crystal; space group; system; theory; remark; result
monoclinic HfO₂; P2₁/c; Fᵢ–F_O pair, most favourable atomic arrangement for each defect charge; DD-r2SCAN; "the supercell may bias an open shell's anisotropy; not checked against measurements"; "slope of the formation energy with tensile biaxial strain in the (001) plane (charge -1, Fermi level at the valence band top) -13 meV/%; slope of the formation energy with tensile strain under uniaxial stress along [100] (charge -1, Fermi level at the valence band top) -36 meV/%"
InGaZnO₄; P2/m; N_O–Ga_Zn pair, cation-ordered structure, lowest-energy configuration for each charge state; r2SCAN; "the supercell may bias an open shell's anisotropy; not checked against measurements"; "slope of the formation energy with tensile biaxial strain in the (001) plane (charge +1, Fermi level at the valence band top) 83 meV/%; slope of the formation energy with tensile strain under uniaxial stress along [100] (charge +1, Fermi level at the valence band top) 23 meV/%"
corundum (Al₂O₃); -; W_Al, most favourable atomic arrangement for each defect charge; r2SCAN; "the supercell may bias an open shell's anisotropy; not checked against measurements"; "slope of the formation energy with tensile biaxial strain in the (001) plane (charge 0) -266 meV/%; slope of the formation energy with tensile strain under uniaxial stress along [100] (charge 0) -94 meV/%"
monoclinic ZrO₂; P2₁/c; N_O–F_O pair, most favourable atomic arrangement for each defect charge; DD-r2SCAN; "the supercell may bias an open shell's anisotropy; unreliable, as a carrier is only weakly bound; not checked against measurements"; "slope of the formation energy with tensile biaxial strain in the (001) plane (charge -1, Fermi level at the valence band top) -79 meV/%; slope of the formation energy with tensile strain under uniaxial stress along [100] (charge -1, Fermi level at the valence band top) -89 meV/%"